| Crystal | Space group | System | Theory | G₀W₀ ionization energy (IE) of the lowest-energy facet [eV] | Electron affinity χ at the G_0W_0 level [eV] |
|---|---|---|---|---|---|
| PbSi2O6 | P-31m | (10-11) surface | band alignment in G0W0 (on r2SCAN's bands) | 9.47 | 6.21 |
| tetragonal bismuth magnesium titanate (Bi2MgTiO6) | No. 107 | (112) surface plane | band alignment in G0W0 (on r2SCAN's bands) | 6.61 | 3.92 |
| monoclinic PdS6Cl2(100) slab | No. 14 | - | band alignment in G0W0 (on r2SCAN's bands) | 7.78 | 4.48 |
| wurtsalt ZnZrN2 | P3m1 | (11-20) surface | band alignment in G0W0 (on r2SCAN's bands) | 4.99 | 1.82 |
| monoclinic Pb2CdO2Cl2(001) slab | No. 12 | - | band alignment in G0W0 (on r2SCAN's bands) | 6.85 | 2.98 |
| monoclinic CdW2O2S5(100) slab | No. 5 | - | band alignment in G0W0 (on r2SCAN's bands) | 7.94 | 5.12 |